Calculated properties

| Formula | Space group | System | Functional | a-axis lattice constant [Å] | Unit-cell edge length c [Å] | Mean distance between the dopant and its 8 nearest neighbours [Å] | ΔV_atom/V_atom [%] |
|---|---|---|---|---|---|---|---|
| tetragonal Ga₆PtCa | P4/mmm, tetragonal | point defect Co_Pt, 1/4 substitution | r²SCAN | 4.241 | 8.226 | 2.426 | -1.719 |